{"formula": "InCuNi2(100) surface", "sg": "I-4m2, #119", "case": "3.7 Å film", "xc": "HSE06 hybrid DFT", "density of states within about 0.2 eV of the Fermi energy [states/eV per atom]": 0.397}
{"formula": "InZrSc(10-10) surface", "sg": "P6_3/mmc, #194", "case": "13.0 Å film", "xc": "rev-vdW-DF2", "remark": "doubtful: the cells may differ in a second way, such as a distortion that only some of them made, so their differences needn't come from the stated change", "density of states within about 0.2 eV of the Fermi energy [states/eV per atom]": 1.417}
{"formula": "Ag7Pd5(100) surface", "sg": "C2/m, #12", "case": "6.4 Å film", "xc": "WC", "remark": "doubtful", "density of states within about 0.2 eV of the Fermi energy [states/eV per atom]": 0.475}
{"formula": "Cu3Zr(0001) surface", "sg": "P6_3/mmc, #194", "case": "8.4 Å film", "xc": "r2SCAN meta-GGA", "density of states within about 0.2 eV of the Fermi energy [states/eV per atom]": 0.751}
{"formula": "PdCo2Ti2(100) surface", "sg": "P4/mbm, #127", "case": "10.1 Å film", "xc": "DFT (PBEsol)", "density of states within about 0.2 eV of the Fermi energy [states/eV per atom]": 1.005}
{"formula": "ZrSc2N3", "sg": "P-3m1, #164", "xc": "r2SCAN meta-GGA", "density of states within about 0.2 eV of the Fermi energy [states/eV per atom]": 0.167}
{"formula": "AlNi2P(010) surface", "sg": "P2_1/c, #14", "case": "8.2 Å film", "xc": "HSE06 hybrid DFT", "density of states within about 0.2 eV of the Fermi energy [states/eV per atom]": 0.283}
{"formula": "Y2Ni3", "sg": "Cmce", "case": "(110) surface, 4.4 Å film", "xc": "DFT-LDA", "density of states within about 0.2 eV of the Fermi energy [states/eV per atom]": 0.752}